Computed values

hexagonal TlScHf2N2 (space group P63/mmc, No. 194), (0001) face by LDA -> surface energy 2.0 J/m²
AgCdVO4 (space group Pnma), (121) surface by r2SCAN -> surface energy 0.7 J/m²